First-principles data

[transition-state theory on r2SCAN+rVV10] amorphous HfO2 with 6.7 OH per nm², reaction O-H* + ZnEt2 → O-ZnEt* + C2H6 (ZnEt2 = diethylzinc), 1.19 nm² cell, gas at 10 Pa (remark: this method missed its lab check on sticking probabilities; one patch of a glass that a learned potential made): common logarithm of the net per-site reaction rate in s⁻¹ at 150 °C, competition from other reactions ignored = 4.2, common logarithm of the net per-site reaction rate in s⁻¹ at 250 °C, competition from other reactions ignored = 3.5, common logarithm of the net per-site reaction rate in s⁻¹ at 350 °C, competition from other reactions ignored = 2.8, common logarithm of the net per-site reaction rate in s⁻¹ at 450 °C, competition from other reactions ignored = 2.3